DFT results

| Compound | Symmetry | System | Functional | Remark | Result | observed |
|---|---|---|---|---|---|---|
| BaYCuSe3 | Pnma | - | HSE06 | - | calculated bandgap energy 1.62 eV | - |
| TiGeSi | Cmcm | (010) surface | r2SCAN | - | surface energy γ 1.16 J/m² | - |
| Nb3Au2 | I4/mmm | spin-restricted | r2SCAN | - | mass per unit volume 12.63 g/cm³; cohesive energy (E_coh) 5.39 eV atom⁻¹; N(EF) 0.683 per eV per atom | - |
| wurtzite BeO(10-10) | - | - | r2SCAN+rVV10 | - | E_vac − E_VBM 7.37 eV | - |
| Mg3Zn2O5 | I4/mmm | copper at the magnesium position (Cu(Mg)) | r2SCAN, against HSE06's band edges | - | donor ionization energy ΔED from the conduction band edge 2.71 eV; acceptor energy level EA measured from the top of the valence band 2.88 eV; depth of the deepest Cu level 1.29 eV | - |
| BaInGeF | P4/nmm | (101) surface | r2SCAN+rVV10 | - | surface energy γ 0.69 J/m² | - |
| LiMg10O9(OH)F2 | R-3m | - | r2SCAN+rVV10, without spin-orbit coupling, over all directions | - | average electron effective mass 0.71 m_0 | - |
| ZnSi2N2 | Pbca | - | r2SCAN | - | cell volume per atom 15.6 A^3/atom | - |
| Mg2ZnTeS2 | Cmc21 | - | HSE06 | - | calculated bandgap energy 3.50 eV | - |
| Zr5Ge2Si | I4/mcm | oxygen in an interstitial position (O(i)) | r2SCAN | - | O binding energy (one added atom) 4.49 eV; relaxation volume of one O interstitial 11.0 Å3; change in total cell magnetisation on addition of one oxygen atom 0.00 Bohr magnetons | - |
| HfTi2O6 | P321 | - | r2SCAN+rVV10 | - | magnetic moment 0.00 μB/atom | - |
| Y2Te5O13 | P-1 | - | r2SCAN+rVV10 | - | bulk modulus 47 GPa | - |
| Hf2SnO6 | Pbcn | - | r2SCAN | - | shear modulus μ 85 GPa; Young modulus 222 GPa | - |
| HgGa2S4(110) | I-4 | - | HSE06, as a correction to r2SCAN+rVV10 | a learned potential puts a cut that couldn't be used 0.12 J/m² lower | IP (HSE06) 7.55 eV; depth of the HSE06 conduction band minimum below the vacuum level 4.76 eV | - |
| cinnabar-type HgSe | P3221 | - | HSE06 | - | calculated direct band gap 1.84 eV; calculated Eg^SOC 1.78 eV | HgSe (F-43m): band gap = 0.0 eV (zero-gap material) |
| RbHf5Zr2N8 | P-6m2 | - | r2SCAN | - | cell volume per atom 12.7 A^3/atom | - |
| Rb2HfSi3O9 | P63/m | - | r2SCAN | - | formation energy from the elements -3.09 eV atom⁻¹ | - |
| AgHgSI | P212121 | hydrogen in an interstitial position (H(i)) | the study of a defect (r2SCAN+rVV10, against HSE06's band edges) | - | E_f(defect) at EF = (EV + EC)/2 for the most favorable chemical potentials 1.76 eV; H⁺ interstitial formation energy at the valence band edge 0.55 eV | - |
| RhPd6Ag7Zn6 | Cm | - | r2SCAN | - | formation energy from the elements -0.29 eV atom⁻¹ | - |
| CaCu2ZrO4 | P2/c | - | the study of doping limits (r2SCAN, against HSE06's band edges) | - | VBM-referenced Fermi energy at the hole-doping limit 0.00 eV; CBM energy minus n-type Fermi-level pinning energy 1.96 eV | - |
| ScAl2Ge2 | P-3m1 | - | r2SCAN | - | formation energy from the elements -0.38 eV atom⁻¹ | - |
| ScSbS3 | P21/m | - | r2SCAN | - | r2SCAN-calculated ε_inf 8.15 | - |
| NbW2O8 | P212121 | - | r2SCAN+U | - | bulk modulus 164 GPa | - |
| Hg2Ni2O7 | Fd-3m | - | r2SCAN | - | formation energy from the elements -0.49 eV atom⁻¹ | - |
| NiCu2Be2 | P4/mbm | - | r2SCAN | - | formation energy from the elements -0.06 eV atom⁻¹ | - |
| InAlN2 | I-42d | - | r2SCAN+rVV10 | - | mass per unit volume 5.58 g/cm³; energy above the lowest-energy combination of other phases 31 meV per atom; cohesive energy (E_coh) 4.88 eV atom⁻¹ | - |
| L21 Au2HfIn(331) | - | - | r2SCAN | - | workfunction 4.61 eV | - |
| RbYHf2O6 | P-31m | - | r2SCAN+rVV10 | - | bulk modulus 53 GPa | - |
| Ag5Nb8O24 | P2/m | - | r2SCAN | - | formation energy from the elements -2.14 eV atom⁻¹ | - |
| Bi2TeO6 | P212121 | - | HSEsol | - | cell volume per atom 14.8 A^3/atom | - |
| La3Au3Sb4 | I-43d | - | r2SCAN | - | formation energy from the elements -1.09 eV atom⁻¹ | - |
| Mn3FeCo4 | R-3m | - | r2SCAN, from the Fermi surface | - | mean plasma energy ħω_p 3.12 eV | - |